Crystal, Case, Functional, Remark, Thermodynamic energy threshold E_thr at 0 K [eV]
gas-phase dissociative ionization e⁻ + WCl5(PMe3) → WCl5 + PMe3⁺ + 2 e⁻, -, r²SCAN-D4//ωB97X-D3(BJ), not checked against measurements, 9.03
gas-phase ion-pair production with cation rearrangement (e⁻ + SiF₃(OCH₂CF₃) → SiF₃⁻ + OCH₂CF₃⁺ + e⁻), -, ωB97M-V//ωB97X-D3(BJ), not checked against measurements, 10.64
"Cl⁻ formation from gaseous RuH₂Cl by electron-induced ion-pair dissociation, leaving a rearranged RuH₂⁺ fragment", -, r²SCAN-D4//ωB97X-D3(BJ), "not checked against measurements; a species has a lower, rearranged form", 7.68
the gas-phase dissociative electron attachment e⁻ + GaH2(NHMe) → GaH(NHMe) + H⁻, -, B2GP-PLYP-D3(BJ)//ωB97X-D3(BJ), not checked against measurements, 2.91
gas-phase ion-pair formation e⁻ + InMe2(OiPr) → InMe(OiPr)⁺ + CH3⁻ + e⁻, -, B2GP-PLYP-D3(BJ)//ωB97X-D3(BJ), not checked against measurements, 8.92
gas-phase ion-pair formation e⁻ + RhCp(CO)(NMe3) → RhCp(CO)⁻ + NMe3⁺ + e⁻, -, r²SCAN-D4//ωB97X-D3(BJ), not checked against measurements, 7.32
reaction SnF₃(OH)(g) + e⁻ → SnF₂(OH)⁺(g) + F(g) + 2e⁻, -, r²SCAN-D4//ωB97X-D3(BJ), not checked against measurements, 13.99
gas-phase dissociative electron attachment e⁻ + SiMe(vinyl) → SiMe + C2H3⁻, -, PBE0-D3(BJ)//ωB97X-D3(BJ), not checked against measurements, 3.01
electron-impact ion-pair formation from gas-phase CoCl(CO) giving Co(CO)⁺ and Cl⁻, -, CCSD(T)//ωB97X-D3(BJ), not checked against measurements, 8.06
the gas-phase dissociative ionization e⁻ + ZrF4(NHMe2) → ZrF3(NHMe2) + F⁺ + 2 e⁻, -, PBE0-D3(BJ)//ωB97X-D3(BJ), not checked against measurements, 24.03
the gas-phase dissociative electron attachment e⁻ + Nb(NtBu)F2 → NbF2⁻ + NtBu, -, B2GP-PLYP-D3(BJ)//ωB97X-D3(BJ), not checked against measurements, 4.48
gas-phase dissociative ionization e⁻ + ZrCl3(SMe) → ZrCl3 + SMe⁺ + 2 e⁻, -, ωB97M-V//ωB97X-D3(BJ), not checked against measurements, 12.71
the gas-phase dissociative electron attachment e⁻ + SiFBr2 → SiFBr + Br⁻, -, r²SCAN-D4//ωB97X-D3(BJ), not checked against measurements, -0.90
gas-phase dissociative electron attachment e⁻ + GaH(NMe3) → Ga(NMe3) + H⁻, -, ωB97M-V//ωB97X-D3(BJ), not checked against measurements, 2.16
gas-phase dissociative ionization e⁻ + GaMe(OAc) → Ga(OAc)⁺ + CH3 + 2 e⁻, -, r²SCAN-D4//ωB97X-D3(BJ), not checked against measurements, 9.86
reaction GeF₃Cl(g) + e⁻ → GeF₃⁺(g) + Cl(g) + 2e⁻, -, PBE0-D3(BJ)//ωB97X-D3(BJ), not checked against measurements, 14.08
the gas-phase dissociative ionization e⁻ + Mg(NH2) → Mg⁺ + NH2 + 2 e⁻, -, r²SCAN-D4//ωB97X-D3(BJ), not checked against measurements, 9.43
the gas-phase dissociative electron attachment e⁻ + TaCl4(NEt2) → TaCl4 + NEt2⁻, -, B2GP-PLYP-D3(BJ)//ωB97X-D3(BJ), not checked against measurements, 2.89
the gas-phase dissociative ionization e⁻ + TiMeF3 → TiF3 + CH3⁺ + 2 e⁻, -, ωB97M-V//ωB97X-D3(BJ), not checked against measurements, 12.12
the gas-phase dissociative electron attachment e⁻ + Ru(EtCp)Et → RuEt + EtCp⁻, -, ωB97M-V//ωB97X-D3(BJ), "not checked against measurements; a species has a lower, rearranged form", 2.59
the gas-phase dissociative ionization e⁻ + CCl2I2 → CCl2I⁺ + I + 2 e⁻, -, ωB97M-V//ωB97X-D3(BJ), -, 9.33
electron-impact ion-pair formation from gas-phase MoF₄Cl giving MoF₃Cl⁺ and F⁻, -, PBE0-D3(BJ)//ωB97X-D3(BJ), not checked against measurements, 9.85
"process e⁻ + Co(CO)(NO)(OH₂) → Co(CO)(NO)⁻ + H₂O (DEA, gas phase)", -, B2GP-PLYP-D3(BJ)//ωB97X-D3(BJ), not checked against measurements, -0.87
gas-phase dipolar dissociation e⁻ + MoH(CO)₅ → MoH(CO)₄⁻ + CO⁺ + e⁻, -, B2GP-PLYP-D3(BJ)//ωB97X-D3(BJ), not checked against measurements, 12.40
"gas-phase dissociative ionization e⁻ + Fe(C4H6) → Fe + 1,3-C4H6⁺ + 2 e⁻", ligand: butadiene, r²SCAN-D4//ωB97X-D3(BJ), not checked against measurements, 10.21
the gas-phase ion-pair formation e⁻ + MoCp(allyl)(CO)2 → MoCp(allyl)(CO)⁻ + CO⁺ + e⁻, -, PBE0-D3(BJ)//ωB97X-D3(BJ), not checked against measurements, 14.92
the gas-phase dissociative electron attachment e⁻ + TeO2F → TeO2⁻ + F, -, r²SCAN-D4//ωB97X-D3(BJ), not checked against measurements, 0.36
dissociative electron attachment to gas-phase HNC yielding H⁻ and CN, parent molecule: hydrogen isocyanide, CCSD(T)//ωB97X-D3(BJ), not checked against measurements, 4.04
dissociative electron capture by gaseous WClBr₂ to give WClBr⁻ and atomic bromine, -, ωB97M-V//ωB97X-D3(BJ), not checked against measurements; a ground state's spin is unsure, 1.85
gas-phase dissociative ionization e⁻ + MoO2Cl(OEt) → MoOCl(OEt) + O⁺ + 2 e⁻, -, CCSD(T)//ωB97X-D3(BJ), not checked against measurements; a large triples correction, 19.93
reaction CHBr₃(g) + e⁻ → CBr₃⁺(g) + H(g) + 2e⁻, -, CCSD(T)//ωB97X-D3(BJ), -, 11.80
"dissociative electron ionisation of an isolated SiHCl₃ molecule giving neutral SiHCl₂, Cl⁺ and 2 outgoing electrons", -, ωB97M-V//ωB97X-D3(BJ), not checked against measurements, 17.77